Calculated properties

| crystal | system | theory | remark | log10 k_fwd (s⁻¹) at 200 °C | log10 k_fwd (s⁻¹) at 300 °C | log10 k_fwd (s⁻¹) at 400 °C | log10 kb (s⁻¹ per site, unit coverages) at 300 °C |
|---|---|---|---|---|---|---|---|
| elementary step NH₃* → NH₂* + H* on N(CH₃)₂-covered Mo(110) with 4.5 preadsorbed N(CH₃)₂ per nm² | cell cross-section 1.12 nm^2 | harmonic transition-state theory on rev-vdW-DF2 | this method missed its lab check on clean surfaces' barriers; the layer rearranges into a higher form than its reference, and a lower one may exist; the barrier may be too high, as the path starts above the reactants' lowest state | 6.4 | 7.4 | 8.1 | -1.8 |